DFT results

| crystal | space group | theory | remark | energy of mixing from MgP4 and MgAs4 in the P21/c structure [meV/atom] |
|---|---|---|---|---|
| MgAs2P2 | P2_1/c | r2SCAN+rVV10 | doubtful: it includes the strain energy of another functional's geometry | 36.74 |